Computed values

[DFT (PBE)] intermetallic Co2PtNi (Pmmm, #47), Zn atom occupying a Pt lattice site, x_Zn = 25%: density of states within about 0.4 eV of the Fermi energy = 1.154 states/eV per atom, near-E_F spin polarization = -66.64 %, M_tot per cell = 17.05 μB, largest local magnetic moment (spin contribution) = 1.730 μB
[r2SCAN meta-GGA] ThGeSe (I4/mmm), neutral Ge-on-Se antisite, 30-atom cell (remark: doubtful): density of states within about 0.4 eV of the Fermi energy = 0.247 states/eV per atom